beta-Si3N4 in P63/m, #176, Ta_{Si}, 0 charge state, S = 1/2, symmetry close to Cs / DFT-HSE06 / sum of N atomic spin populations: 0.24 electrons / sum of Si atomic spin populations: 0.14 electrons / sum of Ta atomic spin populations: 0.62 electrons